r²SCAN+rVV10 predicts that PbCd2S3 [Pmn21] has a mass per unit volume of 5.57 g/cm³, a formation energy ΔEcp relative to the most competing phases of 55 meV atom⁻¹ and an energy of cohesion of 3.19 eV per atom.
r2SCAN gives MgBe₂(PO₄)₂ [P3̄c1] a mass per unit volume of 2.93 g/cm³, a formation energy ΔEcp relative to the most competing phases of 36 meV atom⁻¹ and an energy of cohesion of 5.73 eV per atom.
r2SCAN gives CuTaO₃ [P1̄] a mass per unit volume of 7.58 g/cm³ and an energy of cohesion of 6.29 eV per atom.
r2SCAN predicts that Hf3Zr3W4N6S8Br4F2 [P3] has a mass per unit volume of 6.44 g/cm³, a formation energy ΔEcp relative to the most competing phases of 25 meV atom⁻¹ and an energy of cohesion of 5.92 eV per atom.
r2SCAN predicts that Zr16PbC8BiTe6 [Amm2] has a mass per unit volume of 7.75 g/cm³, a formation energy ΔEcp relative to the most competing phases of 27 meV atom⁻¹, an energy of cohesion of 6.29 eV per atom and a D(EF) of 0.26 per eV per atom.
r²SCAN+rVV10 gives (H3O)8NiSn3Cl24·32H2O [P-1] a mass per unit volume of 1.95 g/cm³, a formation energy ΔEcp relative to the most competing phases of 2 meV atom⁻¹ and an energy of cohesion of 3.42 eV per atom.
r2SCAN predicts that Hf18Ge10O [Fmm2] (no spin) has a mass per unit volume of 12.11 g/cm³, an energy of cohesion of 6.22 eV per atom and a D(EF) of 0.581 per eV per atom.
r²SCAN+U gives monoclinic wolframite-type copper tungstate [P2/c] a mass per unit volume of 7.90 g/cm³ and a formation energy ΔEcp relative to the most competing phases of 11 meV atom⁻¹. In experiments on CuWO4 (P-1), the density is 7.5 g/cm³ (298 K).